First-principles data

crystal	symmetry	case	theory	remark	²⁹Si Fermi contact term [MHz]	anisotropic part b of the silicon-29 hyperfine interaction (where A∥ = a + 2b) [MHz]
4H-silicon carbide	-	S–O complex (SC–OC), 4H polytype, charge +1, spin 1/2, on the hexagonal site of C and the hexagonal site of C, about C1 symmetry, nucleus: Si with 3 C at 1.83 to 1.85 Å and 1 S at 2.18 Å, 3.05 Å from the atom with the most spin	HSE06	probably depends on the cell's size; sensitive to the k-mesh; rough, as it's sensitive to the k-mesh; the isotropic part lacks core polarization	-6.96	-5.15
hafnium silicate (HfSiO4)	I41/amd	H–Si complex (H_i–Si_Hf), charge +2, spin 1/2, about C1 symmetry, nucleus: Si with 5 O at 1.68 to 1.92 Å and 1 Si at 2.51 Å, part of the defect, 3.18 Å from the atom with the most spin	DD-PBE0 on HSE06 geometries	the isotropic part lacks core polarization	0.78	-0.39
zinc-blende Si0.5Ge0.5	F-43m	Cr replacing Si (CrSi), an ordered alloy, charge 0, spin 1, about Td symmetry, nucleus: Si with 4 Ge at 2.40 Å, 6.79 Å from the atom with the most spin, mean of 12 alike	PBEsol on HSE06 geometries	may be spin-contaminated; the isotropic part lacks core polarization	-0.56	0.06
silicon-I	-	Te–B complex (TeSi–BSi), charge 0, spin 1/2, about Cs symmetry, nucleus: Si with 4 Si at 2.36 Å, 4.5 Å from the atom with the most spin	r2SCAN on HSE06 geometries	the cell is far too small for this state; sensitive to the k-mesh; the isotropic part lacks core polarization	-18.9	0.14
β-silicon nitride	-	Re replacing Si (ReSi), charge +2, spin 1/2, about Cs symmetry, nucleus: Si with 4 N at 1.70 to 1.80 Å, 3.09 Å from the atom with the most spin, mean of 2 alike	r2SCAN on HSE06 geometries	the isotropic part lacks core polarization	-26.9	-1.86
alpha-quartz silica	-	Zr–Hf complex (ZrSi–HfSi), charge -1, spin 1/2, about C1 symmetry, nucleus: Si with 4 O at 1.58 to 1.63 Å, 5.16 Å from the atom with the most spin	PBEsol on HSE06 geometries	a lower, rearranged state exists; the isotropic part lacks core polarization	-14.6	-0.75
Si2N2O	Cmc21	C on N's site next to C on N's site, charge -1, spin 1/2, about C1 symmetry, nucleus: Si with 1 O at 1.63 Å, 2 N at 1.73 to 1.74 Å and 1 C at 1.78 Å, 1.78 Å from the atom with the most spin	HSE06	the isotropic part lacks core polarization	30.2	-1.51